First-principles data

Formula & Symmetry & System & Theory & Remark & Result \\
\hline
MnNiTe2 & R-3m & (11-20) surface, 3.8 Å film & DFT-PBEsol & doubtful & mean nearest-neighbour (NN) spacing 2.492 Å; vertical distance between the film's topmost and bottommost nuclei 2.575 Å; min. internuclear distance 2.465 Å \\
Ti$_{3}$Co$_{2}$NiSi$_{3}$(110) slab & Amm2, no. 38 & 3.5-Å-thick slab & DFT-PBE & - & mean nearest-neighbour (NN) spacing 2.349 Å; vertical distance between the film's topmost and bottommost nuclei 2.716 Å; min. internuclear distance 2.260 Å \\
KC(100) slab & Immm, no. 71 & 11.7-Å-thick slab & DFT-PBEsol & - & mean nearest-neighbour (NN) spacing 2.095 Å; vertical distance between the film's topmost and bottommost nuclei 9.301 Å; min. internuclear distance 1.265 Å \\
rutile-type OsO$_{2}$ & - & - & DFT-PBEsol & doubtful & mean nearest-neighbour (NN) spacing 1.953 Å \\
IrCoSi2 & Pmc21 & (010) surface, 6.2 Å film & DFT-PBE & - & mean nearest-neighbour (NN) spacing 2.274 Å; vertical distance between the film's topmost and bottommost nuclei 5.115 Å; min. internuclear distance 2.266 Å \\
beta-Si$_{3}$N$_{4}$(0001) slab & - & 5.9-Å-thick slab & DFT-PBE & - & mean nearest-neighbour (NN) spacing 1.676 Å; vertical distance between the film's topmost and bottommost nuclei 4.876 Å; min. internuclear distance 1.623 Å \\
NbWB$_{2}$(010) slab & Amm2, no. 38 & 8.0-Å-thick slab & DFT (LDA) & - & mean nearest-neighbour (NN) spacing 2.051 Å; vertical distance between the film's topmost and bottommost nuclei 6.361 Å; min. internuclear distance 1.764 Å \\
Sn$_{4}$Se$_{5}$S$_{3}$ & Cm, no. 8 & free-standing 2D crystal, number of layers: 2 & PBE+D3(BJ) & - & mean nearest-neighbour (NN) spacing 2.648 Å; thickness between the outermost atoms 9.204 Å; average spacing between adjacent layers 5.967 Å \\
PbFCl & P63/mmc & (11-20) surface, 6.4 Å film & DFT (r2SCAN) & - & mean nearest-neighbour (NN) spacing 2.524 Å; vertical distance between the film's topmost and bottommost nuclei 4.161 Å; min. internuclear distance 2.239 Å \\
InBi(001) slab & P4/nmm, no. 129 & 19.6-Å-thick slab & DFT-PBEsol & - & mean nearest-neighbour (NN) spacing 3.068 Å; vertical distance between the film's topmost and bottommost nuclei 18.32 Å; min. internuclear distance 3.023 Å \\
TaNiB$_{2}$(001) slab & Pnma, no. 62 & 4.1-Å-thick slab & DFT (r2SCAN) & - & mean nearest-neighbour (NN) spacing 1.929 Å; vertical distance between the film's topmost and bottommost nuclei 2.773 Å; min. internuclear distance 1.698 Å \\
Pd(111) slab & - & 17.9-Å-thick slab & DFT-PBEsol & - & mean nearest-neighbour (NN) spacing 2.735 Å; vertical distance between the film's topmost and bottommost nuclei 15.64 Å; min. internuclear distance 2.732 Å \\
NaLuO$_{2}$(001) slab & I4$_{1}$/amd, no. 141 & 10.1-Å-thick slab & DFT-PBE & - & mean nearest-neighbour (NN) spacing 2.192 Å; vertical distance between the film's topmost and bottommost nuclei 8.106 Å; min. internuclear distance 2.081 Å \\
VNbO$_{4}$(010) slab & P2$_{1}$/c, no. 14 & 7.1-Å-thick slab & DFT-PBEsol & - & mean nearest-neighbour (NN) spacing 1.882 Å; vertical distance between the film's topmost and bottommost nuclei 6.745 Å; min. internuclear distance 1.807 Å \\
zincblende BP(110) slab & F$\bar{4}$3m, no. 216 & 6.4-Å-thick slab & DFT-PBE & - & mean nearest-neighbour (NN) spacing 1.915 Å; vertical distance between the film's topmost and bottommost nuclei 5.097 Å; min. internuclear distance 1.892 Å \\
LiMg2Sn & Cm & (010) surface, 8.3 Å film & DFT (LDA) & - & mean nearest-neighbour (NN) spacing 2.867 Å; vertical distance between the film's topmost and bottommost nuclei 8.247 Å; min. internuclear distance 2.561 Å \\
GeAsSe & Pnna, no. 52 & free-standing 2D crystal, number of layers: 2 & PBE+D3(BJ) & - & mean nearest-neighbour (NN) spacing 2.410 Å; thickness between the outermost atoms 9.214 Å; average spacing between adjacent layers 5.819 Å \\
TiNiSi$_{4}$(11$\bar{2}$0) slab & R$\bar{3}$m, no. 166 & 3.6-Å-thick slab & DFT-PBEsol & - & mean nearest-neighbour (NN) spacing 2.298 Å; vertical distance between the film's topmost and bottommost nuclei 2.097 Å; min. internuclear distance 2.235 Å \\
In$_{2}$GaAs$_{3}$(100) slab & I$\bar{4}$m2, no. 119 & 6.3-Å-thick slab & DFT-PBEsol & - & mean nearest-neighbour (NN) spacing 2.552 Å; vertical distance between the film's topmost and bottommost nuclei 4.820 Å; min. internuclear distance 2.457 Å \\
3R-MoSe2 & R3m & sheet, 4 layers & rev-vdW-DF2 & - & mean nearest-neighbour (NN) spacing 2.539 Å; thickness between the outermost atoms 22.86 Å; average spacing between adjacent layers 6.502 Å \\
wurtzite CdS(10$\bar{1}$0) slab & - & 3.6-Å-thick slab & DFT-PBEsol & - & mean nearest-neighbour (NN) spacing 2.436 Å; vertical distance between the film's topmost and bottommost nuclei 1.718 Å; min. internuclear distance 2.436 Å \\
B2 RhAl & Pm-3m & (110) surface, 4.2 Å film & DFT-PBE & - & mean nearest-neighbour (NN) spacing 2.558 Å; vertical distance between the film's topmost and bottommost nuclei 2.105 Å; min. internuclear distance 2.558 Å \\
In3Se2S & Cm & sheet, 2 layers & PBE+D3(BJ) & - & mean nearest-neighbour (NN) spacing 2.599 Å; thickness between the outermost atoms 13.73 Å; average spacing between adjacent layers 8.259 Å \\
CdZnO$_{2}$(010) slab & Pmn2$_{1}$, no. 31 & 6.1-Å-thick slab & DFT-PBEsol & - & mean nearest-neighbour (NN) spacing 1.928 Å; vertical distance between the film's topmost and bottommost nuclei 4.991 Å; min. internuclear distance 1.884 Å \\